First-principles data

| Compound | Symmetry | Theory | E_f [eV/atom] |
|---|---|---|---|
| YB3O6 | P63/m | DFT-r2SCAN | -2.88 |
| HgCd2 | Cmmm | DFT-r2SCAN | 0.01 |
| lithium scandium oxide LiSc2O3 | I4_1/amd | DFT-r2SCAN | -3.21 |
| sodium scandium chloride NaScCl4 | P2/m | HSE06+D3 | -2.29 |